DFT results

When the (110) surface of Ti3TaCoAl5 (P4mm) (4.0 Å film) is calculated with HSE06, the work function φ is 4.02 eV.
We ran r²SCAN+D3(BJ) on the (110) monoclinic Al$_2$Sr$_3$Ge$_4$ surface (C2/m) (15.8-Å-thick slab) (remark: doubtful: the differences between the cells may be largely numerical noise or rounding) and found that its work function φ is 3.07 eV.
We ran BEEF-vdW on the (100) monoclinic Sn$_2$AgLa$_8$ surface (C2/m) (9.4-Å-thick slab) and found that its work function φ is 3.28 eV.
We ran PBEsol on the (110) cubic AlPtMnTi surface (F-43m) (8.5-Å-thick slab) and found that its work function φ is 4.72 eV.